| compound | case | functional | remark | result |
|---|---|---|---|---|
| the bcc Mo(110) / Os2Al3-type Ru2Al3(110) junction | listed from the bottom up, matched at 13:3 surface cells, strained by up to 2.3%, each crystal's close-packed rows turned from the last one's by 1° | RPBE | the same calculation in r2SCAN missed its lab check; an idealized interface | work of adhesion between the lower Mo and the upper Ru$_{2}$Al$_{3}$ 3.53 J/m2 |
| fcc Cu(001) / Si-terminated fluorite CoSi2(001) junction | layers bottom-up, 9:4 surface cells, max. strain 0.5%, close-packed directions parallel | GGA-PBEsol | the same calculation in r2SCAN missed its lab check; an idealized interface; a lower structure may exist | work of adhesion between the lower Cu and the upper CoSi$_{2}$ 2.75 J/m2 |
| coincidence interface of tetragonal WSi2(110) with Si-terminated 3C-SiC(111) | coincidence-site match of 4:9 surface cells, θ = 0.2°, SiC strain -1.7%, -2.5% | GGA-PBEsol | the same calculation in r2SCAN missed its lab check; an idealized interface | adhesion work 3.92 J/m2 |
| Rh(111) under a methylated silica monolayer that faces it with 4 methyl groups per Si8O12 cell | low-k dielectric model | r²SCAN | not checked against measurements; an idealized interface; one of the cells came out magnetic | adhesion work 0.073 J/m2 |
| MnP-type NiSi(010) / one sheet of graphene / MnP-type NiSi(010) junction | listed from the bottom up, matched at 3:16:3 surface cells, strained by up to 1.9%, each crystal's close-packed rows turned from the last one's by 10° then 10°, taking the sheet's zigzag rows | r2SCAN+rVV10 | the same calculation in r2SCAN missed its lab check; an idealized interface; a lower structure may exist | work of adhesion (between the graphene and the upper NiSi) 0.45 J/m² |
| face-centred cubic Ir(111) contact with a 15-atomic-layer rocksalt-structure TaN(111) interlayer, Ta-terminated | layers given from bottom to top, coincidence supercell of 4:3:4 surface cells, strain ≤ 0.7%, close-packed directions rotated by 30° then 30° from one crystal to the next, both leads in the same orientation | r²SCAN | this method missed its lab check; an idealized interface; a lower structure may exist | work of adhesion between the TaN and the upper Ir 6.15 J/m2 |
| CsCl-type RuAl(110) / CsCl-type RhAl(110) junction | lowest layer listed first, strain within 0.1%, close-packed rows parallel | GGA-PBEsol | the same calculation in r2SCAN missed its lab check; an idealized interface | work of adhesion (W$_{adh}$) between the lower RuAl slab and the upper RhAl slab 4.86 J/m2 |
| junction of two C11b MoSi$_{2}$(110) leads separated by 7 atomic planes of N-terminated NaCl-type TaN(111) | lowest layer named first, shared in-plane supercell holding 3:7:3 surface cells, peak strain 3.3%, angle between close-packed rows across the lower interface 19°, across the upper 19° | RPBE | the same calculation in r2SCAN missed its lab check; an idealized interface | work of adhesion at the upper TaN/MoSi$_{2}$ interface 0.61 J/m2 |
| CsCl-type NiAl(110) / CsCl-type IrAl(110) junction | lowest layer listed first, strain within 2.3%, close-packed rows parallel | RPBE | the same calculation in r2SCAN missed its lab check; an idealized interface | work of adhesion (W$_{adh}$) between the lower NiAl slab and the upper IrAl slab 3.12 J/m2 |
| hcp/hcp Re/Ru (0001) heterointerface | lowest layer listed first, strain within 1%, close-packed rows parallel | GGA-PBEsol | the same calculation in r2SCAN missed its lab check; an idealized interface | W$_{adh}$, Ru on Re 6.31 J/m2 |
| the bcc W(110) / one sheet of graphene / bcc W(110) junction | listed from the bottom up, matched at 8:11:8 surface cells, strained by up to 2%, each crystal's close-packed rows turned from the last one's by 11° then 11°, taking the sheet's zigzag rows | r2SCAN+rVV10 | the same calculation in r2SCAN missed its lab check; an idealized interface; a layer is distorted or partly rebuilt | work of adhesion (between the graphene and the upper W) 1.39 J/m² |
| Rh2Si-terminated MnP-type RhSi(101) / 7 atomic planes of Ta-terminated rock-salt TaN(111) / Rh2Si-terminated MnP-type RhSi(101) junction | layers given from bottom to top, coincidence supercell of 4:12:4 surface cells, strain ≤ 3.1%, close-packed directions rotated by 11° then 11° from one crystal to the next, both leads in the same orientation | GGA-PBEsol | the same calculation in r2SCAN missed its lab check; an idealized interface; a layer is distorted or partly rebuilt | work of adhesion at the upper TaN/RhSi interface 4.78 J/m2 |